First-principles data

W substituting for Mo in TaNbMo2Al12 (Pmmm) (1 in 4) was studied in rev-vdW-DF2 (remark: doubtful: the cells may differ in a second way, such as a distortion that only some of them made, so their differences needn't come from the stated change), where its density of states within about 0.4 eV of the Fermi level equals 0.297 states/eV per atom. rhombohedral W2CTa (R-3m) was studied in DFT-PBEsol, where its density of states within about 0.4 eV of the Fermi level equals 0.583 states/eV per atom. Within PBE+D3(BJ), a sheet of WMoTe4 (Pmn21) (4 layers) is found to have a density of states within about 0.2 eV of the Fermi level of 0.259 states/eV per atom. Within SevenNet-l3i5 (machine-learned potential), the (010) facet of monoclinic Y2ScNbO7 (Cm) (thickness t = 4.8 Å) is found to have a surface energy of 1.26 J/m².